Q: What does r2SCAN+DMFT at 600 K give for VSiSe3 (R-3) (double counting: following, bands: r2scan, kelvin: 600)?
A: The DMFT fractional weight of one magnetic ion species in the states at the poorer gap edge is 72 %.

Task: estimate the r²SCAN result for Co5AlSi2 (R-3m, no. 166).
Answer: formation enthalpy -0.37 eV per atom

Q: What does r²SCAN give for a LaBeGa(0001) slab (P-6m2, no. 187)?
A: The surface energy γ is 1.32 J/m².

Task: estimate the r2SCAN+U result for BaCo2GeO6 (P2_1, no. 4) (remark: the magnetic order is undecided).
Answer: magnetization M 0.40 μB/atom

Task: estimate the derived from diffusion Monte Carlo on cohesion (with LDA's fixed nodes) and from the RPA on formation and cohesion (on r2SCAN's orbitals) result for boron subarsenide (Pmna, no. 53).
Answer: RPA underbinding in the cohesive energy 0.37 eV per atom

Task: estimate the r²SCAN result for Y2MoN3 (C2/c).
Answer: formation enthalpy -1.32 eV per atom

Task: estimate the r²SCAN result for TaPd2Ge3 (P2_1/m, no. 11).
Answer: formation enthalpy -0.34 eV per atom

Q: What does r2SCAN+U+rVV10 give for NiFe2Cl6 (Pnnm, no. 58)?
A: The magnetization M is 0.00 μB/atom.